Computed values

Ga7P4Sb3 (Cm), Si substituting for Sb (site 1 of 3), 1 in 9 / r2SCAN / lattice parameter a: 6.974 Å / lattice parameter b: 4.028 Å / c: 23.40 Å / mean dopant-site bond length (CN = 4): 2.364 Å / ΔV_atom/V_atom: -1.809 %
HgCd4O5 (I4/m, tetragonal) / N12 (remark: doubtful: it includes the strain energy of another functional's geometry) / ΔE_f: -0.81 eV/atom
Zn2PBr (I-42d, tetragonal) / mBEEF / volume per atom: 24.3 Å3/atom
SnZr4Se5Te5 (P3m1, trigonal), neutral Sn-on-Te antisite (site 4 of 5), 45-atom simulation cell, with respect to the elemental phases / r2SCAN+D3(BJ)-ATM / formation enthalpy: 2.87 eV
Fe9Ti2Y (R-3m, rhombohedral) / r2SCAN (remark: doubtful) / mean density of states in a window of roughly ±0.4 eV centred on E_F: 0.529 states/eV per atom / spin polarization around the Fermi energy: -29.66 % / largest atomic spin magnetic moment: 2.654 Bohr magnetons
Ga2In3P4As (Cm, monoclinic), Pb at the Ga position (site 2 of 2), substituted fraction x = 1/6 / PBEsol (remark: doubtful) / substitution energy E_sub: 1.62 eV
W3NbS6Se2 (Imm2, orthorhombic), Mo at the W position (next to 6 S), substituted fraction x = 1/6 / HSE06+D3(BJ) (remark: doubtful: it includes the strain energy of another functional's geometry) / substitution energy E_sub: -0.17 eV
Sc6AlN7 (I4/mmm) / WC (remark: doubtful: it includes the strain energy of another functional's geometry) / ΔE_f: -2.19 eV/atom
Cd6STe5 (P3m1, trigonal) / r2SCAN+D4 / calculated widest band gap in the vicinity of the Fermi level: 0.831 eV / calculated E_gap (HOMO-LUMO): 0.831 eV
mitrofanovite Pt3Te4 / optB88-vdW / mean density of states in a window of roughly ±0.4 eV centred on E_F: 0.334 states/eV per atom
MgSnO2 (Pmm2) / r2SCAN (remark: doubtful: it includes the strain energy of another functional's geometry) / ΔE_f: -1.99 eV/atom
BiIn (P4/nmm, tetragonal), Si at the Bi position, 12.5% Si-doped / LDA / mean density of states in a window of roughly ±0.4 eV centred on E_F: 0.446 states/eV per atom
Sn3TiS8 (P3m1, trigonal), Cl at the S position (site 7 of 8), substituted fraction x = 1/24 / r2SCAN+D3(BJ) / substitution energy E_sub: 0.00 eV
BaRh2GeP (I4mm), (100) surface, 8.0 Å film / PBEsol / mean density of states in a window of roughly ±0.2 eV centred on E_F: 0.520 states/eV per atom
Cu5Al4 (I4/mmm) / HSE06 / calculated band gap E_g: 0.00 eV
La2AsSb (11-20) (P63/mmc, hexagonal), 4.4 Å slab / WC (remark: doubtful: it includes the strain energy of another functional's geometry) / surface energy γ: 0.85 J m⁻²
RhAgRb2Cl6 (Fm-3m, cubic) / HSE12s / calculated minimum direct band gap: 2.747 eV
In8GaBi2 (Immm), (001) surface, 8.1 Å film / r2SCAN+SOC / WF: 4.14 eV
SnPd5Si (P4/mmm, tetragonal), neutral Pd vacancy (12-fold site), 28-atom simulation cell, with respect to the elemental phases / PET-OMat-S (machine-learned potential) / formation enthalpy: 1.03 eV
Pd3W (Pmmn, orthorhombic) / r2SCAN / lattice parameter a: 4.552 Å / lattice parameter b: 5.403 Å / c: 4.814 Å / ρ_calc: 14.11 g/cc / nearest-neighbor distance averaged over all atoms: 2.702 Å / shortest interatomic distance: 2.701 Å
CuPtPd5Co4Fe (Pm, monoclinic) / r2SCAN / calculated band gap E_g: 0.00 eV
GeSi3C3Sn (Amm2), (010) surface, 17.2 Å film / HISS / calculated band gap E_g: 0.00 eV
AlPtTi (P63/mmc, hexagonal) / HSEsol / mean density of states in a window of roughly ±0.4 eV centred on E_F: 0.511 states/eV per atom
InZn2Sr (11-20) (R3m, rhombohedral), 4.4 Å slab / r2SCAN+SOC / surface energy γ: 0.75 J m⁻²
Al2GaInO6 (1 0 0) (C2/c, monoclinic), 8.0 Å slab / r2SCAN / surface energy γ: 0.47 J m⁻²
Al3MoTi4 (P4/mmm, tetragonal), Hg at the Al position (site 2 of 3), substituted fraction x = 1/12 / LDA / mean density of states in a window of roughly ±0.4 eV centred on E_F: 0.863 states/eV per atom
Al5Ni2CoRu2 (1 1 0) (P4mm, tetragonal), 4.2 Å slab / r2SCAN+rVV10 / WF: 4.87 eV
ZnIn2SnSb4 (I-42m), (100) surface, 6.4 Å film / PET-MAD-S 1.6 (machine-learned potential) / surface energy γ: 0.68 J m⁻²
GaInTe3 (P1, triclinic), neutral Te vacancy (next to 2 Ga and 1 In), supercell size: 30 atoms / r2SCAN / mean radial displacement of the defect's first coordination shell (positive outward): -0.692 Å / maximum atomic displacement in the host lattice: 1.586 Å
Ga5InPSb5 (P3m1, trigonal), Si at the Ga position (site 1 of 5), substituted fraction x = 1/20 / SG4 (remark: doubtful: it includes the strain energy of another functional's geometry) / substitution energy E_sub: 0.99 eV
GaInNSb (1 0 0) (Pmn21, orthorhombic), 9.6 Å slab / LDA / valence band maximum below the vacuum level: 4.90 eV
Sr5BiAs2 (Fmmm), Ge substituting for As, 1 in 8 / HSE06 / substitution energy E_sub: 1.82 eV